Computed values

## TiHf3O8 (Immm)
PBE0 results
cell volume per atom: 12.0 Å^3/atom

## (1 0 0)-oriented RuLaAsO surface (P4/nmm), 4.1 Å thick
MACE-MPA-0 (machine-learned potential) results
surface energy γ: 1.19 J/m2

## Rh2SrP2 (P3221), iridium-on-rhodium substitution (Ir_{Rh}) (site 2 of 2), 1 out of 12
HSE12s results
calculated largest E_g near the Fermi energy: 0.510 eV
calculated ε(lowest unoccupied) − ε(highest occupied): 0.510 eV

## Sn6AsTe3S2 (C2/m), Ga substituting for Sn (site 1 of 2), 1 in 18
DFT-r2SCAN results
remark: doubtful: it includes the strain energy of another functional's geometry
substitution energy E_sub: 0.28 eV